{"formula": "Zr₂Cu on ZnO(0001)", "xc": "r2SCAN", "interface energy [J/m²]": -4.41}
{"formula": "ZrPt3 on Ge(111)", "xc": "r2SCAN", "interface energy [J/m²]": 0.10}
{"formula": "LaB₆ on 4H-SiC(0001)", "xc": "r2SCAN", "interface energy [J/m²]": 2.89}
{"formula": "ScPd on SiGe(001)", "xc": "r2SCAN", "interface energy [J/m²]": 0.33}